First-principles data

compound & method & result \\
\hline
2D heterostructure PtTeSe/SnS & r2SCAN+rVV10 with HSE06 band edges & band offset CBM(PtTeSe) − CBM(SnS) -1.119 eV \\
Sb(0001)/LaInO$_3$(100) interface & r2SCAN+rVV10 & interfacial distance 1.84 Å \\